DFT results

compound, space group, case, functional, remark, result, lab value
VGe₂Sb, "R3m, no. 160", -, PET-OMAD-S (machine-learned potential), -, elastic constant C44 30.11 GPa, -
dhcp Al, -, -, r2SCAN meta-GGA, -, density of states within about 0.2 eV of the Fermi level 0.364 states/eV per atom; shear modulus (Hill average) 39.37 GPa; Young's modulus (Hill average) 103.3 GPa; energy relative to the fcc structure 19.74 meV/atom; Poisson's ratio (Hill average) 0.312; longitudinal speed of sound in a polycrystal 7.161 km/s, "Al (Fm-3m): shear modulus = 26 GPa (bulk), Poisson's ratio = 0.34 (bulk), longitudinal speed of sound = 6400 m/s (298 K); Al (fcc, Fm-3m): Young's modulus = 72 GPa (293 K)"
CuPdNiIn, "F-43m, no. 216", -, DFT-LDA, -, density of states within about 0.2 eV of the Fermi level 0.538 states/eV per atom; mean Fermi velocity 5.998 10⁵ m/s, -
Al4PAs3, Amm2, -, DFT (PBE), -, longest distance from Al to its first shell of neighbours 2.487 Å, -
InGaAlP₃, "P3m1, no. 156", -, PBE+D3(BJ), -, mean electron mass 0.20 m_e, -
YSc3AlN5, I4mm, -, DFT (PBEsol), -, calculated band gap 0.00 eV, -
K₂PdCl₄, "P4/mmm, no. 123", +1.2% biaxial strain in the (100) plane, DFT (PBEsol), doubtful, hole mass (harmonic mean over directions) 2.775 m_e, -
NbO₂, "I4₁/a, no. 88", -1.6% uniaxial strain along [001], PET-OMat-S (machine-learned potential), -, volume 12.2 Å³/atom, -
α-NaVO₂, -, -1.5% biaxial strain in the (001) plane, SevenNet-l3i5+D3(BJ) (machine-learned potential), not the ground state, "energy relative to the unstrained cell 3.981 meV/atom; mean in-plane stress, positive in tension -4.180 GPa", -
TiW2MoS8, P3m1, +3% uniaxial strain along [11-20], PBE+D3(BJ), -, volume 17.8 Å³/atom, -
rhombohedral Ba₂BiTaO₆, -, +1.6% biaxial strain in the (0001) plane, DFT (PBEsol), -, volume 15.8 Å³/atom, -
cubic BaTiO3, Pm-3m, -, r2SCAN meta-GGA, -, mean electron mass 0.64 m_e, "BaTiO3 (phase not stated): electron mass = 10 m_e (smallest effective mass, slightly oxygen-deficient)"
In3AlSb4, Cm, +1% biaxial strain in the (010) plane, PET-OMat-S+D3(BJ) (machine-learned potential), -, "energy relative to the unstrained cell 1.717 meV/atom; mean in-plane stress, positive in tension 0.797 GPa", -
W2S3Se, P21/m, -, PBE+D3(BJ), -, energy relative to the Pmm2 order -0.276 meV/atom, -
orthorhombic Ca₃Mn₂O₇, "Cmc2₁, no. 36", +3% uniaxial strain along [001], DFT-LDA, -, largest spin moment on one atom 2.825 μB, -
Al4Sb3P, P-43m, +1% uniaxial strain along [111], PBE+D3, -, calculated smallest direct gap 0.961 eV, -
ordered ScIn₀.₅Ga₀.₅O₃, "R3, no. 146", "+1.5% biaxial strain in the (0001) plane, other dimensions held", r2SCAN meta-GGA, -, "energy relative to the unstrained cell 7.278 meV/atom; mean in-plane stress, positive in tension 6.916 GPa", -
TiSiN2O, Cm, -, HSE06 hybrid DFT, -, calculated band gap 3.39 eV, -
ZnSnBi2, R3m, +1.5% shear strain between [11-20] and [0001], DFT (PBE), -, density of states within about 0.2 eV of the Fermi level 0.169 states/eV per atom; mean Fermi velocity 5.765 10⁵ m/s; energy relative to the unstrained cell 0.278 meV/atom; shear stress 0.185 GPa, -
TiHfSiGe, Pmmm, -, DFT (PBEsol), -, volume 16.4 Å³/atom, -
Cr₂Te₃, "R-3, no. 148", +3.6% uniaxial strain along [0001], SevenNet-l3i5 (machine-learned potential), -, "energy relative to the unstrained cell 3.839 meV/atom; uniaxial stress, positive in tension 1.312 GPa", -
MgInAlO₄, "R3m, no. 160", at 1.5 GPa, RPBE, -, calculated smallest direct gap 3.009 eV, -
CaYAlO4, I4mm, -, DFT-LDA, -, calculated band gap 3.47 eV, -
CuNiSe₂, "P3m1, no. 156", +2% biaxial strain in the (0001) plane, DFT (PBEsol), -, volume 18.4 Å³/atom, -
Zr3Mn3Bi2, R32, spins ferromagnetic, DFT (PBE), -, volume 19.9 Å³/atom, -
TaWO₄, "P-42₁m, no. 113", -1.5% uniaxial strain along [100], r2SCAN meta-GGA, -, "density of states within about 0.4 eV of the Fermi level 0.336 states/eV per atom; energy relative to the unstrained cell 1.414 meV/atom; uniaxial stress, positive in tension -2.423 GPa", -
Hf₂ZrCN₂, "C2, no. 5", C2 order, PET-OMat-S (machine-learned potential), -, shear modulus (Hill average) 151.6 GPa; Young's modulus (Hill average) 375.4 GPa; highest zone-centre vibration of the computed cell 617.4 cm⁻¹; energy relative to the Imm2 order -0.612 meV/atom, -
Sr4AgCuO8, C2/m, "-4.5% biaxial strain in the (001) plane, other dimensions held", MACE-MPA-0 (machine-learned potential), -, "energy relative to the unstrained cell 51.57 meV/atom; mean in-plane stress, positive in tension -14.65 GPa", -
HfVMnOs, F-43m, -, SevenNet-0 (machine-learned potential), -, lowest optical phonon at the zone centre (negative if imaginary) 101.5 cm⁻¹, -
Ga₅AlN₆, "Cm, no. 8", "-3.6% biaxial strain in the (001) plane, other dimensions held", HSE06@PBE, -, calculated smallest direct gap 4.098 eV, -
LiYInP2, Pmmm, -, PET-OMAD-S (machine-learned potential), without LO-TO splitting, top optical phonon 407 cm-1, -
CoNi2Cu, P3m1, -, MACE-MPA-0 (machine-learned potential), -, energy of formation 0.04 eV/atom, -